DFT results

ZnS (wurtzite), Mg content 33.3% of cation sites, fully relaxed, single Zn32Mg16S48 SQS / hybrid DFT (HSE06) (remark: not checked against measurements) / a 3.898 Å / unit-cell parameter c 6.344 Å